Compound, Case, Method, "Local magnetic moment on the Cr atom in charge state +1, within its PAW sphere [μB]", "Local magnetic moment on the Cr atom in charge state 0, within its PAW sphere [μB]"
MgO (magnesium oxide), Cr(Mg), r2SCAN, 2.63, 3.35